- V<sub>2</sub>LiKSi<sub>4</sub>O<sub>12</sub> in C2/m, no. 12: r²SCAN+U shear modulus μ 34 GPa, Young's modulus (Y) 90 GPa